First-principles data

Formula & Case & Method & Remark & Surface stress f along the 5.22 Å cell axis (f > 0 for tension) [N/m] & Diagonal component of the surface stress tensor perpendicular to the 5.22 Å lattice vector (tension taken as positive) [N/m] & Absolute in-plane shear surface stress parallel to the 5.22 Å cell edge [N/m] \\
\hline
free-standing (011) slab of polar orthorhombic (Pca21) HfO$_{2}$ with 4 cation layers & polar c axis, F⁻ adsorption on the positive face and F-for-O substitution on the negative face, 1 of each per 37 Å² surface cell & r2SCAN+rVV10 & not checked against measurements & -0.78 & 3.71 & 0.05 \\